Simulation summary

At the rev-vdW-DF2 level, Rh(CH3CH(CH2)CH3)Cl2 adsorbed on Al/Rh-terminated RhAl(110) shows a d(Rh_ads–Al_surf), shortest of 2.41 Å, a shortest bond between an Rh atom of the adsorbate and an Rh atom of the surface of 2.90 Å, a d(Cl_ads–Rh_surf), shortest of 2.42 Å, an intramolecular Rh–C bond length of the adsorbed species of 2.11 Å, a d<sub>max</sub>(C-C) within the adsorbate of 1.54 Å and a r<sub>max</sub>(Rh–Cl), adsorbate-internal bonds of 2.39 Å.